First-principles data

[r²SCAN] amorphous In-Zn oxide (In:Zn = 1:2), Zn atom (bonded to 3 O; to 4 O without the defect; 2.04 Å from the defect) at an O vacancy (charge 0; the missing O was bonded to 5 Zn; nearest metals Zn at 1.7 Å, Zn at 1.8 Å, Zn at 2.0 Å, Zn at 2.1 Å and Zn at 2.5 Å) (remark: not checked against measurements; a learned potential made the glass; it may ionize in a larger cell; with the core hole its sign may differ): Zn 1s XPS binding energy shift (initial-state approximation) referenced to the mean of all Zn sites in the defect-free film = 0.56 eV, initial-state Zn 1s core-level binding energy shift relative to the same atom in the defect-free structure = 0.31 eV
[r²SCAN] amorphous ternary oxide containing gallium and zinc in a mole ratio of 2 to 1, Zn atom (bonded to 5 O; 3.65 Å from the defect) at an O vacancy (charge +2; the missing O was bonded to 2 Ga and 1 Zn; nearest metals Ga at 2.0 Å, Ga at 2.3 Å, Zn at 2.5 Å, Ga at 3.1 Å and Ga at 3.4 Å) (remark: not checked against measurements; a learned potential made the glass; includes a lasting rearrangement of the glass; without the cell's charged background, about 0.2 eV higher per unit of positive charge; with the core hole its sign may differ): Zn 1s XPS binding energy shift (initial-state approximation) referenced to the mean of all Zn sites in the defect-free film = 0.41 eV, initial-state Zn 1s core-level binding energy shift relative to the same atom in the defect-free structure = 0.14 eV